{"formula": "bare Ir(111) surface", "case": "N atom (bonded to 2 C and Sn, and to Ir of the surface; one of 2 alike) of intact adsorbed Sn(NMe2)4, at a coverage of 0.98/nm²", "xc": "PBEsol ΔSCF on r²SCAN+rVV10 geometries", "remark": "its lab check passed, but had no case like this; partly dissociated, with a bond stretched by over 18%; at best metastable, as a reacted form is lower", "core-level N 1s binding energy (from the Fermi level, calibrated to one measured line) [eV]": 397.95}
{"formula": "SiBr3N(CH3)2* → SiBr2N(CH3)2* + Br* on the Si-terminated TaSi2(10-12) surface", "xc": "RPBE//rev-vdW-DF2", "energy of the transition state relative to the gas-phase reactant [eV]": 1.14}
{"formula": "alpha-quartz silicon dioxide", "sg": "P3221", "case": "pair made of a C-on-O substitution and Cu at an interstitial site, charge 0, C1 symmetry, atom: the defect's C, with 2 Si and 1 Cu as neighbours", "xc": "PBEsol at r²SCAN's lattice", "single-atom (Einstein) wavenumber (stiffest axis, with all other atoms held) [cm-1]": 1038}
{"formula": "substoichiometric polar Pca2_1 ZrO2 with uncompensated oxygen vacancies occupying 3.12% of the O sublattice", "case": "(111) thin film biaxially strained by +2%, Zr32O62 simulation cell", "xc": "DFT (r2SCAN)", "remark": "not checked against measurements", "mean static permittivity (at fixed strain)": 28.5, "static permittivity normal to the film (at fixed strain)": 27.2, "mean optical permittivity": 5.49, "static permittivity along the long axis a (at fixed strain)": 23.1, "static permittivity along b (at fixed strain)": 30.6, "static permittivity along the polar axis c (at fixed strain)": 31.8}
{"formula": "gas-phase reaction SiMe3Cl + HF → SiMe3F + HCl", "xc": "ωB97M(2)//PBE0-D3(BJ)", "remark": "not checked against measurements; the barrier from the reactants' complex may be much higher", "activation enthalpy at 298 K (one step, from separated reactants) [kJ/mol]": 114.5}
{"formula": "AlN(10-10) surface with one NH2 bonded to each topmost Al atom and one H to each topmost N atom", "case": "reaction N-AlMeCl* + H → N-AlCl(CH2)* + H2 (hydrogen abstraction by a radical; following N-H* + AlMe2Cl → N-AlMeCl* + CH4; the grafted Al is bonded to one N and one NH2 of the surface), periodic cell with a 0.93 nm² cross section", "xc": "r²SCAN+rVV10", "theoretical gap of the thin slab with its surface states (before the step) [eV]": 4.19, "theoretical gap of the thin slab with its surface states (at the transition state) [eV]": 2.34, "theoretical gap of the thin slab with its surface states (after the step, with any gaseous product gone) [eV]": 2.74}
{"formula": "amorphous In-Ga-Zn-O (In:Ga:Zn = 1:1:4)", "case": "O atom (bonded to 1 In, 1 Ga and 1 Zn; 3.40 Å from the defect) at an O vacancy (charge +2; the missing O was bonded to 2 Ga and 1 Zn; nearest metals Zn at 2.6 Å, Ga at 3.0 Å, Zn at 3.1 Å, Ga at 3.1 Å and In at 3.1 Å)", "xc": "LAK on r²SCAN geometries", "remark": "such values missed their lab check; a learned potential made the glass; includes a lasting rearrangement of the glass", "quadrupole coupling C_Q of ¹⁷O [MHz]": 4.66}
{"formula": "amorphous In-Ga-Zn-O (In:Ga:Zn = 2:1:2)", "case": "O atom (bonded to 1 In, 1 Ga and 1 Zn at 1.79 to 2.12 Å), quenched, defect-free, sample ID 4", "xc": "r²SCAN with semicore states", "remark": "such values missed their lab check; a learned potential made the glass", "quadrupole coupling C_Q of ¹⁷O [MHz]": 4.25}